[r2SCAN] ScZr2FeCu2Al3 (Amm2, #38): states at the Fermi level per eV per atom of its element (Sc 3d) = 0.66, states at the Fermi level per eV per atom of its element (Zr 4d) = 0.82, states at the Fermi level per eV per atom of its element (Fe 3d) = 1.00, states at the Fermi level per eV per atom of its element (Cu 3d) = 0.11, states at the Fermi level per eV per atom of its element (Al 3p) = 0.29